{"compound": "aqueous conversion of [Mg(C6H4O2)(OH)(H2O)2]⁻ (trigonal bipyramidal, singlet, ligand bound by 2 phenolic O) to [Mg(C6H4O2)(OH)(H2O)4]⁻ (octahedral, singlet, ligand bound by 1 phenolic O)", "system": "balanced by liquid water; ligand, in any protonation state: catecholate", "method": "r²SCAN-D4/SMD//B3LYP-D4 with no outer waters", "remark": "not checked against measurements", "Gibbs energy change under standard-state conditions at 25 °C [kJ/mol]": 18.3}
{"compound": "a-In–Ga–Zn–O with cation ratio In:Ga:Zn = 1:1:2", "system": "O atom (neighbours Zn at 1.92 Å (which has 4 O), Zn at 1.95 Å (4 O), In at 2.02 Å (5 O)), defect-free quenched configuration #5, spectral broadening 1 eV, measured ZnO peak used as the energy calibration standard", "method": "r²SCAN with a full core hole", "remark": "such values missed their lab check; a learned potential made the glass", "leading-edge position of the O K-edge XAS at σ_abs = 0.25 Mb [eV]": 530.89, "normalized first moment of the O K-edge XAS spectrum over 528–548 eV [eV]": 538.65, "energy position of peak 1 of 4 in the O K-edge X-ray absorption near-edge structure [eV]": 532.8, "energy of the 2nd of 4 maxima in the oxygen K-edge X-ray absorption spectrum [eV]": 534.6, "energy of the 3rd of 4 peaks in the O K-edge XAS spectrum [eV]": 538.2, "energy of the 4th of 4 peaks in the oxygen K-edge X-ray absorption spectrum [eV]": 543.9}